Simulation summary

Task: estimate the PBEsol result for Cd2STe (P3m1, #156) (under uniaxial strain of -0.5% in the [11-20] direction).
Answer: mean transverse strain ε_trans 0.193 %

Task: estimate the PBEsol result for rock-salt ScBi (Fm-3m) (remark: without LO-TO splitting).
Answer: highest phonon wavenumber at q = 0 (without LO–TO splitting) 195 1/cm

Task: estimate the PET-OMAD-S (machine-learned potential) result for InSc2AlO6 (R3) (+0.5% biaxial strain in the (0001) plane).
Answer: V/N 11.0 A^3/atom

Q: What does LDA give for BaCaF2Cl2 (P4mm)?
A: The εs is 10.8.

Task: estimate the r2SCAN result for Heusler Co2MnSi (Fm-3m) (on the lattice of Co2MnGa).
Answer: C12 134.2 GPa, C44 139.7 GPa, largest on-site spin moment 3.156 μ_B, Poisson's ratio νH in the Hill approximation 0.252, longitudinal acoustic velocity (polycrystalline average) 6.761 km/s and isotropic aggregate VS 3.892 km/s
Experiment gives unstrained Co2MnSi (Heusler, Fm-3m) an ordered moment of 3.57 μB (for Mn).

Q: What does MACE-MPA-0+D3(BJ) (machine-learned potential) give for tetradymite-type Sb2SeTe2 ((0001) biaxial strain, ε = +2.25%)?
A: The minimum optical phonon frequency ω_min at the Γ point (imaginary modes negative) is 54.03 1/cm.

Q: What does PET-OMAD-S (machine-learned potential) give for GeBiTe2 (C2/m, #12) (remark: doubtful: it relaxed to a cell whose proportions differ from the given one's by over 8%)?
A: The ΔEf is -0.07 eV per atom.

Task: estimate the GW (G0W0@PBE) result for GeSi2 (P3m1, #156) (under uniaxial strain of +2% in the [0001] direction).
Answer: calculated smallest valence-to-conduction band gap at the same k-point 1.825 eV